Formula, Space group, System, Theory, Remark, Result
orthorhombic CSiO4, No. 20, -, PBE, -, effective mass of electrons 0.57 mₑ
tetragonal Co2GaAl(110) slab, No. 123, t_film = 8.0 Å, LDA, doubtful: it includes the strain energy of another functional's geometry, γ_surf 2.4 J m-2
IrPtSi2, P21/m, "neutral Ir vacancy, 32-atom cell, from the pure elements", PET-OMAD-S (machine-learned potential), -, formation energy E_f 2.1 eV
La2FeAlO6, R-3, "neutral Fe-on-La antisite, 40-atom cell", B3LYP, not the ground state, calculated widest band gap in the vicinity of the Fermi level 3.084 eV; calculated electronic gap between occupied and empty levels 3.084 eV; net spin magnetic moment per cell 25 μ_B; maximum site-projected spin moment 4.006 μ_B